Calculated properties

According to LAK, Ti4CN [Cmmm] has a density of states within about 0.4 eV of the Fermi energy of 0.499 states/eV per atom.
At the HISS level, Li4CuNBrCl [Imm2] shows a conduction-band effective mass of 0.48 m_0.
According to rMGGAC, In3AlPAs3 [Pmm2] (at 4 gigapascals) (remark: doubtful: the run may have ended in a false, metastable or unconverged electronic or spin state) has a calculated band gap Eg of 1.77 eV.
According to r2SCAN, In2Ti2O7 (indium titanium oxide) [C2/m] has an E_f of -2.63 eV/atom.
According to HSE06, the Ni-Zn-Al compound Ni4Zn3Al [I4/mmm] (at 7.5 gigapascals) has a lowest zone-center optical phonon frequency (negative if imaginary) of 171.1 cm^-1.
According to HSE06, Ru2Ti2CN [Pm] has a calculated band gap Eg of 0.00 eV.
According to LDA, NiPt2Fe [P4/mmm] (remark: doubtful: it includes the strain energy of another functional's geometry) has an energy of mixing ΔE_mix (reference states: Ni3Fe and Pt3Fe, both in space group Pm-3m) of -33.76 meV/atom.
At the BEEF-vdW level, Y3InN [Pm-3m] (+0.75% biaxial strain in the (001) plane) shows a lowest zone-center optical phonon frequency (negative if imaginary) of 110.3 cm^-1.
At the HISS+SOC level, Sc3Se2S2 [C2/m] (+2% biaxial strain in the (001) plane) shows a calculated band gap Eg of 0.00 eV.
At the HSE06 level, Pt3S8 (platinum sulfide) [R-3] shows a V/N of 18.1 A^3/atom.
At the rev-vdW-DF2 level, CaAl2PtPb [Fmm2] shows a V/N of 22.4 A^3/atom.
According to PBEsol, the Zr-Pt-Pd-Al compound Zr3PtPd2Al3 [P-62m] has a density of states within about 0.2 eV of the Fermi energy of 0.664 states/eV per atom, a Hill-averaged shear modulus GH of 40.48 GPa, a VRH Young's modulus of 111.5 GPa, a C11 of 212.5 GPa, a C12 of 89.47 GPa and a C13 of 150.2 GPa.
At the SevenNet-l3i5 (machine-learned potential) level, Rb2P2SO5 [Imm2] shows an E_f of -1.89 eV/atom.
At the LDA level, CsGeF3 [R3c] (remark: doubtful: it includes the strain energy of another functional's geometry) shows an E_f of -2.63 eV/atom.
According to HSE06, the Sr-Mg-Sc compound SrMg4Sc [F-43m] (+0.8% [110] uniaxial strain) has a density of states within about 0.2 eV of the Fermi energy of 0.583 states/eV per atom, a strain energy per atom of 0.241 meV/atom and a tension-positive uniaxial stress of 0.410 GPa.
At the HSE06 level, Ti4InC2P [P-6m2] (remark: without LO-TO splitting) shows a highest phonon wavenumber at q = 0 (without LO–TO splitting) of 620 cm^-1.